First-principles data

According to r²SCAN, Hf2MnPt9 (P4/mmm) has a transverse speed of sound in a polycrystal of 2.291 km/s and an elastic Debye temperature of 304.8 K.
At the GGA-PBEsol level, AlCo₄GeMn₂ (R3̄m, #166) shows a transverse speed of sound in a polycrystal of 3.643 km/s and an elastic Debye temperature of 540.5 K.
At the GGA-PBEsol level, Lu₃N₉OSi₅ (Pbcm, #57) shows a transverse speed of sound in a polycrystal of 4.137 km/s and an elastic Debye temperature of 605.1 K.
At the r²SCAN level, Hf3Cu (P4/mmm) shows a transverse speed of sound in a polycrystal of 2.054 km/s and an elastic Debye temperature of 254.2 K.